DFT results

HSE06 gives tetragonal KYF4 (potassium yttrium tetrafluoride) (space group P4/mmm) (temperature: 300) a component of the lattice thermal conductivity tensor along c at 300 K (DFT-HSE06, BTE) of 2.53 W/mK.
HSE06 predicts that monoclinic SiB4O8 (space group C2) (temperature: 300) has a component of the lattice thermal conductivity tensor along c at 300 K (DFT-HSE06, BTE) of 49.72 W/mK.
HSE06 gives calcite LuBO3 (space group R-3c) (temperature: 300) a component of the lattice thermal conductivity tensor along c at 300 K (DFT-HSE06, BTE) of 10.06 W/mK.
HSE06 predicts that monoclinic TaSbO5 (space group Cc) (temperature: 300) has a component of the lattice thermal conductivity tensor along c at 300 K (DFT-HSE06, BTE) of 17.92 W/mK.
HSE06 predicts that rhombohedral NaIrO2 (space group R-3m) (temperature: 300) has a component of the lattice thermal conductivity tensor along c at 300 K (DFT-HSE06, BTE) of 5.85 W/mK.
HSE06 gives Sc2O2S (space group P-3m1) (temperature: 300, grain: 20) a component of the lattice thermal conductivity tensor along c at 300 K (DFT-HSE06, BTE) of 10.94 W/mK.
HSE06 gives triclinic YbYHf2Si8C3N11 (space group P1) (temperature: 300) a component of the lattice thermal conductivity tensor along c at 300 K (DFT-HSE06, BTE) of 2.48 W/mK.
HSE06 gives triclinic La4O4(SeO3)Se (space group P-1) (temperature: 300) a component of the lattice thermal conductivity tensor along c at 300 K (DFT-HSE06, BTE) of 0.69 W/mK.
HSE06 gives rhombohedral K2SnTeO6 (space group R3) (temperature: 300) a component of the lattice thermal conductivity tensor along c at 300 K (DFT-HSE06, BTE) of 2.31 W/mK.
Measurements on ZnS (F-43m) find a thermal conductivity of 27 W/(m K) (m-ZnS grade). HSE06 predicts that wurtzite ZnS (space group P63mc) (temperature: 300) has a component of the lattice thermal conductivity tensor along c at 300 K (DFT-HSE06, BTE) of 37.40 W/mK.
HSE06 predicts that rhombohedral MgZn3Ti4O12 (space group R3) (temperature: 300) has a component of the lattice thermal conductivity tensor along c at 300 K (DFT-HSE06, BTE) of 4.84 W/mK.
HSE06 gives orthorhombic NaCuO2 (sodium cuprate(III)) (space group Cmcm) (temperature: 300) a component of the lattice thermal conductivity tensor along c at 300 K (DFT-HSE06, BTE) of 15.48 W/mK.
HSE06 predicts that hexagonal LaCuO2 (space group P63/mmc) (temperature: 300) has a component of the lattice thermal conductivity tensor along c at 300 K (DFT-HSE06, BTE) of 19.45 W/mK.
HSE06 gives HfSnO4 (space group Cmmm) (temperature: 300) a component of the lattice thermal conductivity tensor along c at 300 K (DFT-HSE06, BTE) of 47.86 W/mK.
HSE06 gives triclinic Mg4Zr13O30 (space group P-1) (temperature: 300) a component of the lattice thermal conductivity tensor along c at 300 K (DFT-HSE06, BTE) of 1.49 W/mK.
HSE06 predicts that pretulite (scandium phosphate) (temperature: 300) has a component of the lattice thermal conductivity tensor along c at 300 K (DFT-HSE06, BTE) of 19.76 W/mK.
HSE06 predicts that orthorhombic Be2B2O5 (space group Imm2) (temperature: 300) has a component of the lattice thermal conductivity tensor along c at 300 K (DFT-HSE06, BTE) of 59.04 W/mK.
HSE06 predicts that orthorhombic K2Pd3Te4 (space group Fddd) (temperature: 300) has a component of the lattice thermal conductivity tensor along c at 300 K (DFT-HSE06, BTE) of 0.18 W/mK.
HSE06 predicts that tetragonal ordered BeSe0.25S0.75 (space group I-42m) (temperature: 300) has a component of the lattice thermal conductivity tensor along c at 300 K (DFT-HSE06, BTE) of 71.43 W/mK.
HSE06 gives rhombohedral BeAl10O16 (space group R3m) (temperature: 300, grain: 20) a component of the lattice thermal conductivity tensor along c at 300 K (DFT-HSE06, BTE) of 16.98 W/mK.
HSE06 predicts that monoclinic WO2 (tungsten dioxide) (space group P21) (temperature: 300) has a component of the lattice thermal conductivity tensor along c at 300 K (DFT-HSE06, BTE) of 30.81 W/mK.
In experiments on CaTiO3 (Pnma), the thermal conductivity is 4.7 W/(m K) (298 K). HSE06 gives rhombohedral CaTiO3 (calcium titanate) (space group R-3) (temperature: 300) a component of the lattice thermal conductivity tensor along c at 300 K (DFT-HSE06, BTE) of 7.04 W/mK and a HSE06 isotope effect P = κ_pure/κ_nat − 1 on the lattice thermal conductivity at 300 K of 0.4 %.
HSE06 gives orthorhombic ordered Mg0.5Zn0.5Te (space group Pna21) (temperature: 300) a component of the lattice thermal conductivity tensor along c at 300 K (DFT-HSE06, BTE) of 11.50 W/mK and a HSE06 isotope effect P = κ_pure/κ_nat − 1 on the lattice thermal conductivity at 300 K of 2.8 %.
As measured, ZnO (P63mc) has a thermal conductivity of 54 W/(m K) (single crystal, along c, 300 K). HSE06 predicts that B3 zinc oxide (temperature: 300) has a component of the lattice thermal conductivity tensor along c at 300 K (DFT-HSE06, BTE) of 59.68 W/mK.